Calculations on Al3 Zn2(112̄0) (#164) (thickness t = 9.8 Å) with PBEsol yield a vacuum work function of 4.2 eV.
Calculations on Sc6 Se5(110) (#12) (thickness t = 10.8 Å) with r2SCAN yield a vacuum work function of 3.0 eV.